Compound	Space group	System	Method	Result
InGaScN3	P21	-	PET-OMat-S+D3(BJ) (machine-learned potential)	volume 13.7 Å^3/atom
orthorhombic Ti₃MoSi₄	Pmmm	under -1.5% of biaxial strain in the (010) plane (on the ordered crystal's own axes)	r²SCAN	density of states within about 0.4 eV of the Fermi energy 0.541 states/eV per atom
cubic NiCu	Pm3̄m	(110) face, 9.8 Å film	PBEsol	average nearest-neighbor distance 2.396 Å; vertical distance between the film's topmost and bottommost nuclei 7.975 Å; smallest interatomic separation 2.371 Å
full-Heusler LiPd₂Ge	-	(110) face, 8.5 Å film	PBE	density of states within about 0.2 eV of the Fermi energy 0.385 states/eV per atom